Calculated properties

| Formula | Case | Method | Remark | Quadrupole coupling C_Q of ¹⁷O [MHz] |
|---|---|---|---|---|
| a-InGaZnO4 (cooling rate 3 K/ps) | O atom (bonded to 2 Ga and 1 Zn; 3.21 Å from the defect) at an O vacancy holding one H (charge +1; as H on metal; the missing O was bonded to 1 Ga and 2 Zn; nearest metals Ga at 1.5 Å, Zn at 2.0 Å, Zn at 2.6 Å, Ga at 2.9 Å and Ga at 2.9 Å) | LAK on r2SCAN geometries | such values missed their lab check; a learned potential made the glass; includes a lasting rearrangement of the glass; the sign means little, as η is near 1 | -4.52 |